First-principles data

crystal  space group  case  functional  result
La2Hf2O7  Ama2  -  r²SCAN  mean atomic volume 14.1 Å³/atom
ScGaO3  P63cm  (10-10) surface  r²SCAN  surface energy 1.36 J m⁻²